Computed values

Calculations on Cd<sub>2</sub>O<sub>3</sub>Sr (P-3m1) with PET-OMAD-S (machine-learned potential) yield an elastic constant C<sub>44</sub> of 39.49 GPa, a ν<sub>VRH</sub> of 0.342, a polycrystalline P-wave velocity of 4.894 km/s, a S-wave velocity of the polycrystalline material of 2.401 km/s and a Debye temperature Θ<sub>D</sub> from the average sound velocity of 332.7 K.